First-principles data

| formula | space group | theory | result |
|---|---|---|---|
| monoclinic CsNaAgCl3 | P21/m | r²SCAN+rVV10 shifted to the HSE06 gap | n at 589 nm along the indicatrix axis 49° from the crystallographic c axis 1.71; refractive index at 589 nm in a direction 28° from the a axis 1.73; RI at 589 nm (along b) 1.73 |
| rhombohedral MgIr3Si7 | R-3c | DFT (r2SCAN) | resistivity × MFP, worst axis 28.6 ×10⁻¹⁶ Ω m² |
| monoclinic CsMgTiBr6 | C2 | r²SCAN+U+rVV10 | effective electron mass at 4° to the a* axis 4.7 m_e; electron effective mass me* at 4° from c 41 m_e |
| tetragonal La3Ta2O2N5 | I4/mmm | r²SCAN shifted to the HSE06 gap | long-wavelength limit of the optical refractive index n∞ 2.91; clamped-ion dielectric permittivity ε(∞) 8.45; index of refraction at 589 nm 2.97; long-wavelength birefringence 0.331; birefringence (λ = 589 nm) 0.162; energy at which direct absorption first reaches 1 per micrometre 1.42 eV |